We ran DFT (r2SCAN) on a (110) slab of cubic ScF3 (terminated by a half-occupied layer of F over ScF) and found that its filled surface states above valence top is 1.21 eV and its tensile surface stress averaged over directions is -0.9 N/m. When the Si-Si pair (Si_{Sc}–Si_{Sc}) in cubic Sc2O3 is calculated with hybrid DFT (HSE06) (remark: some electrons of Si_Sc–Si_Sc(-4) may be the host's own), the net spin moment (charge -4) is 0 μB. We ran DFT (r2SCAN) on the (110) surface of GdNbO4 (C2/c) (ending in GdO over O) and found that its surface energy is 1.2 J/m². We ran DFT (r2SCAN) on a (10-10) slab of Ba3 O9 Sc2 Ta1 (P-3m1) (terminated by BaScO over 2 O and BaTaO) and found that its work function is 2.1 eV. When a (001) slab of Ba2 Ca1 Cu2 Hg1 O6 (P4/mmm) (terminated by O over Ba, from the bulk band edges) is calculated with DFT (r2SCAN), the electron affinity is 2.6 eV. We ran r2SCAN with HSE06 band edges on S on F's site in Ba2ZnF6 (I4/mmm) (site 4c at 0 0.5 0) (remark: further charges may be stable) and found that its transition level above valence band (+2/+1) is 0.97 eV, its transition level below conduction band (+2/+1) is 6.36 eV, its transition level above valence band (+1/0) is 2.12 eV, its transition level below conduction band (+1/0) is 5.21 eV, its transition level above valence band (0/-1) is 2.55 eV and its transition level below conduction band (0/-1) is 4.78 eV. We ran hybrid DFT (HSE06) on the (001) surface of Ag2F5 (P-1) (ending in F over F and F, from the bulk band edges) and found that its ionization energy is 10.2 eV. When a F self-interstitial (F_{i}) in Ba3 F3 N1 (P21/m) is calculated with r2SCAN with HSE06 band edges (remark: further charges may be stable), the zero phonon line (electron capture at charge 0) is 1.59 eV, the relaxation energy (electron capture at charge 0) is 0.63 eV, the mean phonon energy (electron capture at charge 0) is 30 meV, the lower bound on the Huang Rhys factor (electron capture at charge 0) is 20.9, the classical barrier to nonradiative capture (electron capture at charge 0) is 0.36 eV and the emission peak if radiative (electron capture at charge 0) is 0.95 eV.